Simulation summary

Cu (space group Fm3̄m), under a constant hydrostatic pressure of 4 GPa, in tension along [111], other stresses relaxed, stress and strain counted from the hydrostatic state by r2SCAN (remark: past the first instability in r2SCAN) → lowest phonon frequency (over a small supercell's wavevectors without the translations, negative if imaginary, at 12.5% tensile strain) 1.55 THz, lowest phonon frequency (over a small supercell's wavevectors without the translations, negative if imaginary, at 15% tensile strain) 0.54 THz, lowest phonon frequency (over a small supercell's wavevectors without the translations, negative if imaginary, at 18.8% tensile strain) -1.51 THz
amorphous InGaZnO4 of low density (5.24 g/cm³), O atom (bonded to 2 Ga and 1 Zn; 2.88 Å from the defect) at interstitial H (charge +1; as a hydroxyl; nearest metals Ga at 2.5 Å, Ga at 2.6 Å, Zn at 2.6 Å, In at 2.7 Å and Ga at 2.9 Å) by r2SCAN (remark: not checked against measurements; a learned potential made the glass; without the cell's charged background, about 0.2 eV higher per unit of positive charge; with the core hole its sign may differ) → initial-state O 1s binding-energy shift (relative to its element's mean in the defect-free film) 0.36 eV, initial-state O 1s binding-energy shift (relative to the same atom without the defect) 0.34 eV